Calculated properties

Ag(100)/cubic CuI(110) interface
functional: r2SCAN+rVV10
remark: this method failed a lab check: work of separation
work of separation: 0.868 J/m2

cubic ZnS(100)/GdScO₃(100) interface, coincidence cell 2
functional: r2SCAN+rVV10
work of separation: 0.939 J/m2
shortest film–substrate distance: 1.95 Å
interfacial dipole: 1.06 eV

CuCl(110)/NdGaO₃(100) interface
functional: r2SCAN+rVV10
work of separation: 1.12 J/m2
shortest film–substrate distance: 1.84 Å
interfacial dipole: 0.243 eV

MoP(10-11)/AlGaN₂(010) [wurtzite (10-10)] interface, coincidence cell 2
functional: r2SCAN+rVV10
remark: this method failed a lab check: work of separation
work of separation: 2.00 J/m2

NaI(110)/InGaSb₂(112) [zincblende (110)] interface, coincidence cell 3
functional: r2SCAN+rVV10
work of separation: 0.498 J/m2
shortest film–substrate distance: 2.97 Å
interfacial dipole: -0.659 eV

F-43m BeTe(111)B on P-3m1 CaZn2P2(0001)
functional: r2SCAN+rVV10
work of separation: 1.03 J/m2
shortest film–substrate distance: 2.06 Å
interfacial dipole: -0.308 eV

Y₃TaO₇(110)/tetragonal ZrO₂(101) interface
functional: r2SCAN+rVV10
work of separation: 2.96 J/m2
shortest film–substrate distance: 2.03 Å
interfacial dipole: -0.336 eV

P-6m2 WC(11-20) on Pm-3m Ni3Ge(111)
functional: r2SCAN+rVV10
work of separation: 4.21 J/m2
shortest film–substrate distance: 1.94 Å
contact potential across the interface: -0.327 eV